Calculated properties

| crystal | case | theory | remark | Arrhenius E<sub>a</sub> of defect diffusivity D, charge +1, 100–400 °C [eV] | Arrhenius pre-exponential of the diffusivity as log10(D<sub>0</sub> in cm²/s), q = +1, T = 100–400 °C |
|---|---|---|---|---|---|
| interstitial H in amorphous In-Si oxide (In:Si = 14:1) | 152-atom sample no. 6 | HISS + transition-state theory with r2SCAN prefactors | a learned potential made the glass; the activation energy is too high, to judge by measurements on In-Ga-Zn oxides | 1.53 | 0.0 |
| interstitial H in amorphous In-Hf-Zn oxide (In:Hf:Zn = 3:1:2) | 145-atom sample no. 6 | HSE06 + transition-state theory with r2SCAN prefactors | a learned potential made the glass; the activation energy is too high, to judge by measurements on In-Ga-Zn oxides; corrected for the glass's own relaxation | 1.66 | -0.9 |